DFT results

compound & space group & case & method & remark & result \\
\hline
RhAl intermetallic & Pm$\bar{3}$m, No. 221 & Mg substitutional on Rh (Mg$_\text{Rh}$) & r²SCAN & - & Bader charge of Mg 1.58 e; magnetic moment of Mg 0 μB; relaxation volume 5.8 Å³; shortest Mg-Al distance 2.66 Å; shortest Mg-Rh distance 2.95 Å \\
HfN (hafnium nitride) & Fm$\bar{3}$m, No. 225 & Mg diffusing by the vacancy mechanism, substitutional on the Hf site, paired with V_Hf & r²SCAN & - & Bader charge of Mg (in the lowest state) 1.72 e; magnetic moment of Mg (in the lowest state) 0 μB; relaxation volume (in the lowest state) -5.2 Å³; shortest Mg-N distance (in the lowest state) 2.16 Å \\
H/Ge(100)-(2×1) (1 ML, one H per dimer atom) & - & Mg atom (in C5H5Mg; bonded to 5 C, and to Ge of the surface) of the adsorbed product of the step Ge-H* + MgCp2 → Ge-Mg(C5H5)* + CpH, θ = 0.78 nm⁻² & r2SCAN on r2SCAN+rVV10 geometries & the product may have lower forms & Bader charge of Mg (ground state) 1.52 e; Bader charge of Mg (with the core hole, counting its charge) 1.39 e; adsorbate's gain of Bader electrons with the core hole (which overstates the charge transfer) 0.80 \\
Mg at an Mo site in a-MoN & - & arithmetic mean over sites & r²SCAN & a learned potential made the glass & Bader charge of Mg 1.69 e; Bader volume of Mg 4.7 Å³; magnetic moment of Mg 0 μB; distance from Mg to its nearest atom 2.03 Å \\